monoclinic HfO2 (P21/c), Ir on Hf's site, net spin 1 μB at charge -2 and 0 μB at charge -3; DD-r²SCAN (remark: one charge is never the lowest (negative U)); offset ΔQ of the potential energy curve minima for charge states -2 and -3 3.26 amu^½ Å; largest single-atom relaxation between charge states -2 and -3 0.17 Å